Q: What does MACE-MPA-0 (machine-learned potential) give for Mg$_{2}$Cd$_{3}$HgTe$_{6}$ (Cm)?
A: The lowest zone-center optical phonon frequency (negative if imaginary) is 23.97 cm^-1.